crystal  symmetry  case  functional  remark  result
Co₃PdNi₂ (110)  P4/mmm, no. 123  5.3 Å film  HSE06  doubtful: it includes the strain energy of another functional's geometry  surface energy γ 1.4 J/m2
B2 NiMn  -  W_Mn defect, 12.5% W  MS2  -  density of states within about 0.4 eV of the Fermi energy 0.818 states/eV per atom; near-E_F spin polarization -46.60 %; net magnetic moment of the simulation cell (spin only) 34.18 μB; maximum local spin moment 3.730 μB
Ba2SrCaP2O  Immm  -  SevenNet-0 (machine-learned potential)  -  formation enthalpy -1.6 eV per atom
SrPd₄Si₂  P4₂/mnm, no. 136  -  LDA  -  density of states within about 0.4 eV of the Fermi energy 0.462 states/eV per atom
ScPt₂In  -  (110) film, about 9 Å thick, with Al for the outermost In  PBEsol  -  density of states within about 0.2 eV of the Fermi energy 0.453 states/eV per atom
Rh₆SnPb  Cmmm, no. 65  -  r2SCAN  -  ρ_calc 12.68 g cm⁻³; average nearest-neighbor distance ⟨d_NN⟩ 2.763 Å; unit cell dimension a 5.689 Å; b 7.615 Å; cell parameter along the c axis 5.705 Å; avg. distance from Sn to its 12 NNs 2.785 Å
MoRu₃Al₂  P4/mmm, no. 123  -  PBEsol  -  mean atomic volume 14 Å³ per atom
CaTi2O4-type MgAl₂O₄  -  vanadium dopant on an Al site, 1 in 12  HSE06  -  unit cell dimension a 2.785 Å; b 9.192 Å; cell parameter along the c axis 9.394 Å; average bond length at the dopant site (6 nearest neighbors) 1.992 Å; per-atom volume change ΔV/V_0 1.194 %
CaRuP  P4/nmm  (100) surface, 12.1 Å film  HSE12  -  calculated E_gap 0.0 eV
Ge₄Si₉C  Cm, no. 8  V_Si⁰ defect (site 9 of 9), 28-atom cell  GFN1-xTB (tight binding)  -  density of states within about 0.4 eV of the Fermi energy 0.265 states/eV per atom
IrSbS (010)  Pca2₁, no. 29  6.0 Å film  HSE06  -  EA 4.3 eV
ScHf₂NiCu₂Al₃ (010)  Amm2, no. 38  16.7 Å film  PBEsol  -  surface energy γ 2.3 J/m2
trigonal BaSi₂  P3̄m1, no. 164  -  HSE06  -  density of states within about 0.4 eV of the Fermi energy 0.211 states/eV per atom
La₂Ni₂AsP (112̄0)  P6̄m2, no. 187  6.1 Å film  r2SCAN  -  ionization potential 3.4 eV
CaOCl  -  neutral O vacancy in a sheet, 24-atom cell  HSE06  -  EA 3.1 eV
Mn₃N₂  P4/mmm, no. 123  Rh_Mn defect (14-fold site), 1 in 24  PBEsol  -  density of states within about 0.4 eV of the Fermi energy 0.641 states/eV per atom; near-E_F spin polarization 4.75 %; net magnetic moment of the simulation cell (spin only) 2.436 μB; maximum local spin moment 2.548 μB